Relaxed structures from a DFT study of the aqueous cleavage of the Si-Ge bond of SiF3-Ge(GeH3)3 (a cluster model of SiGe) by OH⁻; 3 further explicit waters

They can include metastable forms and fragments. Learned potentials proposed many of the starting structures.

The reactants' complex (3 F, 4 Ge, 16 H, 4 O and 1 Si atoms, charge -1, singlet), relaxed in B3LYP-D4 in a continuum of water:
28
pbc="F F F"
F 1.03 1.612 -1.05
Si 1.35 0.033 -1.05
F 2.742 -0.226 -0.277
F 1.893 -0.106 -2.588
Ge -0.384 -1.575 -0.891
Ge 0.329 -3.241 0.741
Ge -2.457 -0.502 -0.188
Ge -0.63 -2.578 -3.102
O 0.526 4.386 1.494
O -1.071 2.428 1.574
O 2.515 2.703 1.903
O 0.724 0.498 1.318
H 1.676 -3.867 0.328
H -0.73 -4.358 0.836
H 0.489 -2.587 2.129
H -2.534 -0.426 1.349
H -2.563 0.923 -0.767
H -3.648 -1.335 -0.704
H -1.031 -1.512 -4.142
H 0.692 -3.232 -3.556
H -1.727 -3.662 -3.065
H 0.574 4.754 0.6
H -1.657 2.457 0.803
H -0.443 3.27 1.497
H 1.781 3.379 1.729
H 2.068 1.847 1.761
H -0.023 1.163 1.416
H 0.508 -0.245 1.901

The products' complex (3 F, 4 Ge, 16 H, 4 O and 1 Si atoms, charge -1, singlet), relaxed in B3LYP-D4 in a continuum of water:
28
pbc="F F F"
F -2.433 1.121 -1.043
Si -1.285 2.14 -1.806
F -0.183 3.172 -2.57
F -2.522 3.082 -2.339
Ge -0.126 -1.464 0.768
Ge -1.857 -0.385 2.098
Ge -0.484 -3.875 0.79
Ge 2.073 -0.957 1.687
O -0.75 0.882 -2.777
O -0.57 2.505 -0.334
O 2.061 0.495 -2.476
O 2.187 2.349 -0.346
H -1.674 1.15 2.132
H -1.787 -0.889 3.556
H -3.269 -0.687 1.553
H -1.861 -4.24 0.195
H 0.599 -4.616 -0.024
H -0.435 -4.406 2.239
H 2.198 0.536 2.067
H 2.313 -1.782 2.97
H 3.196 -1.291 0.682
H -1.183 0.038 -2.583
H 1.206 2.441 -0.281
H -0.963 2.046 0.424
H 1.101 0.577 -2.653
H -0.2 -0.965 -0.689
H 2.203 1.109 -1.723
H 2.447 1.916 0.481

An intermediate (3 F, 4 Ge, 16 H, 4 O and 1 Si atoms, charge -1, singlet), relaxed in B3LYP-D4 in a continuum of water:
28
pbc="F F F"
F -2.796 -2.19 0.671
Si -1.542 -1.108 0.692
F -2.693 0.16 0.859
F -0.457 -2.436 0.475
Ge -0.66 -0.101 -1.301
Ge -1.401 2.2 -1.619
Ge 1.783 -0.046 -1.281
Ge -1.295 -1.361 -3.293
O -0.907 -0.731 2.192
O 1.583 -1.644 2.915
O -0.02 1.868 2.3
O 2.543 0.897 2.462
H -0.768 2.854 -2.87
H -2.936 2.301 -1.775
H -1.009 3.082 -0.408
H 2.311 1.202 -0.533
H 2.389 -1.287 -0.587
H 2.365 0.013 -2.714
H -0.684 -0.747 -4.574
H -0.813 -2.828 -3.207
H -2.83 -1.389 -3.48
H -0.066 -1.194 2.427
H 1.659 1.332 2.362
H -0.431 0.969 2.273
H 2.014 -0.77 2.74
H -0.24 2.266 1.442
H 1.968 -2.246 2.26
H 2.932 0.934 1.574

An intermediate (3 F, 4 Ge, 16 H, 4 O and 1 Si atoms, charge -1, singlet), relaxed in B3LYP-D4 in a continuum of water:
28
pbc="F F F"
F 3.015 -3.658 0.166
Si 1.847 -2.578 0.218
F 1.863 -1.882 -1.211
F 0.491 -3.403 0.31
Ge -1.46 -0.228 -0.159
Ge -1.837 -1.508 -2.259
Ge -3.565 1.082 -0.399
Ge -0.079 1.55 -1.226
O 2.089 -1.571 1.412
O 3.229 1.004 0.797
O 0.303 -0.389 2.708
O 1.3 2.138 2.429
H -2.987 -2.552 -2.114
H -2.228 -0.684 -3.525
H -0.615 -2.358 -2.717
H -3.655 2.269 0.608
H -4.842 0.238 -0.104
H -3.855 1.736 -1.786
H -0.56 2.121 -2.597
H 0.062 2.814 -0.321
H 1.399 1.13 -1.501
H 0.609 0.558 2.69
H 2.868 1.171 -0.09
H 1.336 -1.099 1.978
H -0.419 -0.415 2.031
H 0.693 2.6 1.828
H 2.963 0.084 0.992
H 2.034 1.831 1.841

An intermediate (3 F, 4 Ge, 16 H, 4 O and 1 Si atoms, charge -1, singlet), relaxed in B3LYP-D4 in a continuum of water:
28
pbc="F F F"
F 1.329 1.483 3.592
Si -0.246 1.203 3.282
F -1.35 2.344 3.647
F -0.445 0.474 4.769
Ge -0.629 -0.803 -0.966
Ge 0.621 0.162 -2.882
Ge -1.619 -2.668 -2.271
Ge 1.275 -2.152 -0.112
O 0.048 2.187 1.726
O -1.933 2.192 0.029
O -0.716 -0.142 2.468
O 2.162 1.542 0.343
H -0.308 0.817 -3.946
H 1.569 1.331 -2.458
H 1.547 -0.789 -3.699
H -2.751 -2.197 -3.231
H -2.299 -3.739 -1.367
H -0.651 -3.484 -3.18
H 0.845 -3.199 0.957
H 2.351 -1.294 0.629
H 2.101 -2.966 -1.154
H 1.959 1.599 -0.608
H 0.862 1.938 1.176
H -1.767 1.267 -0.28
H 2.329 0.593 0.49
H -0.745 -0.125 1.489
H -2.8 2.159 0.464
H -0.737 2.264 1.092

An intermediate (3 F, 4 Ge, 16 H, 4 O and 1 Si atoms, charge -1, singlet), relaxed in B3LYP-D4 in a continuum of water:
28
pbc="F F F"
F 0.157 -1.172 -4.686
Si 0.512 -0.78 -3.134
F 1.837 0.119 -3.672
F -0.844 -1.674 -2.621
Ge -0.498 1.106 1.545
Ge -1.274 1.279 3.89
Ge 0.176 -1.286 1.664
Ge -2.725 0.644 0.553
O 1.555 -1.738 -2.236
O 1.501 1.836 -0.842
O -0.121 0.634 -2.462
O 3.076 -0.146 -0.571
H -2.234 0.154 4.38
H -0.101 1.271 4.913
H -2.036 2.606 4.178
H 0.045 -2.037 0.308
H -0.584 -2.192 2.682
H 1.679 -1.457 2.045
H -3.551 -0.546 1.128
H -2.63 0.333 -0.974
H -3.695 1.861 0.623
H 2.615 -0.807 -1.145
H 2.202 1.08 -0.685
H 0.938 1.85 0.011
H 1.105 -2.403 -1.693
H 0.859 1.45 -1.541
H 2.999 -0.499 0.331
H -0.963 0.517 -1.99
